DFT results

cubic aluminium arsenide, under 2 GPa by HSE06@PBE => theoretical lowest direct bandgap 3.040 eV; vs measured: AlAs (zincblende, F-43m) at ambient pressure: smallest direct gap 3.03 eV (300 K, excitonic gap, photoluminescence)
fcc platinum, under 1.5 GPa by r²SCAN => room-temperature resistivity 10.1 uOhm cm; vs measured: Pt (Fm-3m) at ambient pressure: resistivity 10.6 μΩ cm (bulk)